[Sc(C2H5O7P2)(H2O)4] species in an aqueous medium, pentagonal bipyramidal, singlet, ligand bound by 3 phosphoryl O, protonated at alcohol O and phosphoryl O; ligand, in any protonation state: 1-hydroxyethane-1,1-diphosphonate | ωB97M-V/SMD//B3LYP-D4 with no outer waters | ε_HOMO: -9.452 eV | lowest unoccupied molecular orbital (LUMO) energy (state may be diffuse): 0.449 eV | continuum solvation energy: -394.6 kJ/mol | electric dipole moment: 29.94 D
[Bi(CH3N5)2(OH)2(H2O)]⁺ in aqueous solution, roughly square pyramidal, singlet, ligand bound by 2 ring N, protonated at ring N ×2; ligand, in any protonation state: 5-aminotetrazolate | ωB97M-V/SMD//B3LYP-D4 with no outer waters | ε_HOMO: -9.496 eV | lowest unoccupied molecular orbital (LUMO) energy (state may be diffuse): 0.632 eV | continuum solvation energy: -318.1 kJ/mol | electric dipole moment μ (centre-of-mass origin): 5.63 D
[Cu(C6H4O2)2]³⁻(aq), roughly seesaw, singlet, ligand bound by 4 phenolic O; ligand, in any protonation state: catecholate | ωB97M-V/SMD//B3LYP-D4 with no outer waters | ε_HOMO: -6.390 eV | lowest unoccupied molecular orbital (LUMO) energy (state may be diffuse): 1.070 eV | continuum solvation energy: -1540.8 kJ/mol | electric dipole moment μ (centre-of-mass origin): 0.24 D
aqueous [Cu(C10H13N2O8)]⁻ ion, distorted octahedral, doublet, ligand bound by 2 amine N and 4 carboxyl O, protonated at carboxyl O; ligand, in any protonation state: ethylenediaminetetraacetate | ωB97M-V/SMD//B3LYP-D4 with no outer waters | ε_HOMO: -9.194 eV | lowest unoccupied molecular orbital (LUMO) energy (state may be diffuse): -0.146 eV | continuum solvation energy: -388.1 kJ/mol | electric dipole moment μ (centre-of-mass origin): 25.32 D
aqueous species Co(C3H4N2)(OH)(H2O)4²⁺, octahedral, singlet, ligand bound by 1 ring N, protonated at ring N; ligand, in any protonation state: imidazole | ωB97M-V/SMD//B3LYP-D4 with no outer waters | ε_HOMO: -9.572 eV | lowest unoccupied molecular orbital (LUMO) energy (state may be diffuse): -0.448 eV | continuum solvation energy: -870.3 kJ/mol | electric dipole moment μ (centre-of-mass origin): 3.41 D
[Zr(C4H4O5)(OH)2(H2O)2] species in an aqueous medium, distorted pentagonal bipyramidal, singlet, ligand bound by 1 alcohol OH and 2 carboxyl O, protonated at coordinated alcohol O; ligand, in any protonation state: L-malate | ωB97M-V/SMD//B3LYP-D4 with no outer waters | ε_HOMO: -10.277 eV | lowest unoccupied molecular orbital (LUMO) energy (state may be diffuse): 0.590 eV | continuum solvation energy: -251.5 kJ/mol | electric dipole moment: 17.91 D
aqueous [Sn(C2H4NO2)(OH)4]⁻ ion, octahedral, singlet, ligand bound by 1 amine N and 1 carboxyl O; ligand, in any protonation state: glycinate | ωB97M-V/SMD//B3LYP-D4 with no outer waters | ε_HOMO: -10.140 eV | lowest unoccupied molecular orbital (LUMO) energy (state may be diffuse): 0.515 eV | continuum solvation energy: -327.4 kJ/mol | electric dipole moment μ (centre-of-mass origin): 9.79 D
aqueous [Sb(C2O4)(OH)4]⁻ ion, octahedral, singlet, ligand bound by 2 carboxyl O; ligand, in any protonation state: oxalate | ωB97M-V/SMD//B3LYP-D4 with no outer waters | ε_HOMO: -10.378 eV | lowest unoccupied molecular orbital (LUMO) energy (state may be diffuse): 0.201 eV | continuum solvation energy: -273.4 kJ/mol | electric dipole moment μ (centre-of-mass origin): 12.22 D